We ran GGA-PBEsol on Cd7STe6 (space group R-3m) and found that its frequency of the lowest Γ-point optical mode (negative values denote imaginary frequencies) is -31.13 cm^-1.